First-principles data

Formula & System & Functional & Remark & Transition level above valence band of GaAs (+1/-1) [eV] \\
\hline
As-vacancy defect near the interface of pseudomorphically strained In0.5Ga0.5P on GaAs(001) & 4.9 Å into the GaAs from interface 1, at a site bonded to 4 Ga & TASK & one site in one model; the same calculation in HSE06 missed its lab check & 0.63 \\